DFT results

With DFT-PBE, we obtain for Zr3CuPd3Si2 [No. 189] (remark: doubtful: it includes the strain energy of another functional's geometry) an energy of mixing ΔE_mix (reference states: Zr3Cu4Si2 and Zr3Pd4Si2, both in space group P31m) of -54.92 meV/atom.